First-principles data

- crystalline Zr3WC4 on amorphous ZrO2 with 2 O/nm² between them: r²SCAN with HSE06 band edges (remark: a learned potential made the glass; doubtful) hole barrier 4.175 eV